First-principles data

With r2SCAN meta-GGA, we obtain for BaPbO2 (P21/c) a ΔE_f of -2.06 eV/atom.
Calculations on triclinic barium cobalt fluoride (Ba2CoF6) (P-1) with r2SCAN+U yield a ΔE_f of -3.59 eV/atom.
Calculations on orthorhombic Ca3Pd3Zn2 intermetallic (Cmcm) with r2SCAN meta-GGA yield a ΔE_f of -0.64 eV/atom.
Calculations on trigonal Nb3SeI6Cl (P3m1) with r2SCAN+rVV10 yield a ΔE_f of -0.83 eV/atom.